We ran RPBE on r2SCAN+rVV10 geometries on a shorted MIM capacitor with a wurtzite Al0.67Sc0.33N(0001) dielectric and Mo(110) electrodes (8 cation planes thick, ordered alloy with zigzag chains of the rarer cation, bcc Mo strained to fit the film, abrupt single-domain model, with Nb in place of the metal of the electrode's first plane at its top interface, polarized toward the top interface) (remark: the same calculation in HSE06 missed its lab check) and found that its n-type SBH (polarization away from the interface) is 0.91 eV, its conduction-band offset from the electrode Fermi level (P toward the interface) is 1.21 eV, its φBp at the interface where P points from the electrode into the film is 2.08 eV and its Φp (P pointing toward the interface) is 1.78 eV.